First-principles data

Crystal, System, Functional, Remark, Result
an O dangling bond (backed by one Si) near the interface of SiO2 on Si(001) (model 2), "3.4 Å into the amorphous SiO2 from interface 2, total charge 0, reaction: O-H + H′2 → O-H′ + HH′", r²SCAN+rVV10, one path at one site in one model; the same calculation in HSE06 missed its lab check, Ea (forward) 2.53 eV; barrier height for the reverse reaction 2.57 eV; ΔE = E_final − E_initial -0.04 eV
"a C dangling bond (backed by three C, a C on a Si site of the top layer) near the interface of SiO2 on the polar faces of 4H-SiC (model 4)", "0.9 Å into the 4H-SiC from interface 1, the Si face, (0001), of 4H-SiC against SiO2, total charge 0, reaction: C-H → bare C + H on a nearby anion", r2SCAN, one path at one site in one model; the same calculation in HSE06 missed its lab check, Ea (forward) 4.04 eV